{"compound": "In-Ga-O in the amorphous phase (In:Ga at. ratio 2:1)", "system": "O atom (neighbours Ga at 1.90 Å (which has 5 O), In at 2.03 Å (4 O), In at 2.04 Å (5 O)), non-defective cell, melt-quench realization 1", "method": "LAK ΔSCF on r2SCAN geometries", "remark": "not checked against measurements; a learned potential made the glass", "core-level O 1s binding-energy shift (relative to its element's mean in the defect-free film) [eV]": -0.06}
{"compound": "reaction [Zr(OH)4(H2O)2] + NH2OH ⇌ [Zr(NH2O)(OH)3(H2O)2] + H2O in aqueous solution", "system": "ligand, in any protonation state: hydroxylamine", "method": "ωB97M-V/SMD//B3LYP-D4 with 12 explicit outer waters plus a DLPNO-CCSD(T) correction found without them", "remark": "not checked against measurements, and ωB97M-V/SMD's mean absolute error on binding constants is 1.8 log units", "log10 of the equilibrium constant at 25 °C": 4.1}
{"compound": "H interstitial defect in amorphous InGaZnO4, cooling rate = 3 K/ps", "system": "168-atom supercell, sample 8", "method": "r2SCAN + transition-state theory", "remark": "a learned potential made the glass; not checked against measurements", "ratio of the proton's diffusivity to the deuteron's (at 100 °C)": 1.1, "ratio of the proton's diffusivity to the deuteron's (at 200 °C)": 1.1, "ratio of the proton's diffusivity to the deuteron's (at 300 °C)": 1.1, "ratio of the proton's diffusivity to the deuteron's (at 400 °C)": 1.1}
{"compound": "amorphous In-Ga-Zn oxide (In:Ga:Zn = 1:4:1)", "system": "metal with the most spin at an O vacancy (charge +1)", "method": "LAK on r2SCAN geometries", "remark": "not checked against measurements; a learned potential made the glass; the isotropic part lacks core polarization; such forms are almost never the stable ones; some sites may ionize in a larger cell", "isotropic ⁶⁹Ga hyperfine coupling (mean over 23 sites where that is Ga) [MHz]": 1914, "isotropic ⁶⁹Ga hyperfine coupling (lowest of 23 sites where that is Ga) [MHz]": 902, "isotropic ⁶⁹Ga hyperfine coupling (highest of 23 sites where that is Ga) [MHz]": 3574, "scatter (1σ) of the isotropic ⁶⁹Ga hyperfine coupling (over 23 sites where that is Ga) [MHz]": 719, "isotropic ⁶⁹Ga hyperfine coupling (mean over the 19 sites where it's bonded to 3 O) [MHz]": 1880, "isotropic ⁶⁹Ga hyperfine coupling (mean over the 4 sites where it's bonded to 4 O) [MHz]": 2076}
{"compound": "wurtzite ZnO", "space_group": "P63mc", "system": "Ge on Zn's site, charge +2, no free-carrier scattering, averaged over directions", "method": "r2SCAN + T-matrix and Boltzmann transport", "remark": "this method missed its lab check on dopants that give free carriers; the defect's scattering is probably a little low", "threshold defect concentration (lowering the lattice thermal conductivity at 300 K by 10%) [cm⁻³]": 3.4e+19, "threshold defect concentration (lowering the lattice thermal conductivity at 300 K by 50%) [cm⁻³]": 4.7e+20}
{"compound": "substitutional Cl on the O site in amorphous In-Zn-O (In:Zn = 1:3)", "system": "Fermi level at the CB minimum, reservoirs ½Cl2 and ½O2", "method": "DD-PBE0", "remark": "a learned potential made the glass; not checked against measurements; the sites that gave a value needn't be typical; some sites trap no further electrons; some of its traps are shallow in r2SCAN, and may ionise in a larger cell", "standard deviation over sites of the formation energy (charge -1) [eV]": 0.81}
{"compound": "Co", "space_group": "Fm-3m", "system": "free-standing 0.4 nm thick (111) film, 2 ML thick", "method": "RPBE on rescaled PBEsol geometries", "remark": "this method missed its lab check on elements' work functions", "work function [eV]": 4.79}
{"compound": "amorphous In-Ga-Zn-O (In:Ga:Zn = 4:2:3)", "system": "O atom (bonded to 2 In and 2 Ga; 3.41 Å from the defect) at an O vacancy holding two H (charge 0; as two H on metals; the missing O was bonded to 4 In; nearest metals In at 2.1 Å, In at 2.2 Å, In at 2.6 Å, In at 2.6 Å and In at 3.3 Å)", "method": "r2SCAN", "remark": "not checked against measurements; a learned potential made the glass; with the core hole its sign may differ", "initial-state O 1s binding-energy shift (relative to its element's mean in the defect-free film) [eV]": -0.19, "initial-state O 1s binding-energy shift (relative to the same atom without the defect) [eV]": -0.04}